1. monoclinic HfO2 (P21/c), Sr on Hf's site, net spin 2 μB at charge +2 and 1 μB at charge +1, in a metastable form at charge +1: HSE06 (remark: the host also self-traps holes; such barriers missed their lab check, and real ones can be far lower) classical thermal barrier for hole capture from the 1D configuration-coordinate model, starting charge state +1 0.12 eV